Calculated properties

Calculations on tungsten molybdenum nitride (WMo3N4) (P-3m1) with SCAN yield a DOS near EF (about ±0.2 eV) of 0.322 states/eV per atom.
Calculations on Mo2PS2 (R-3m) (at 6 GPa) with r²SCAN+rVV10 yield a DOS near EF (about ±0.2 eV) of 0.611 states/eV per atom.
With DFT (LDA), we obtain for delta-TiN a DOS near EF (about ±0.2 eV) of 0.397 states/eV per atom and a mean Fermi velocity ⟨vF⟩ of 7.445 10⁵ m/s.
With DFT-PBEsol, we obtain for tantalum tungsten molybdenum carbide (Ta2WMoC4) (Amm2) (-3% (010) biaxial strain) a DOS near EF (about ±0.2 eV) of 0.590 states/eV per atom, a ΔE vs. the undeformed cell of 48.78 meV/atom and a mean biaxial stress (tension positive) of -25.37 GPa.